CuTaAl₆ (P4/mmm) by PET-MAD-S 1.6 (machine-learned potential) => bulk modulus 116 GPa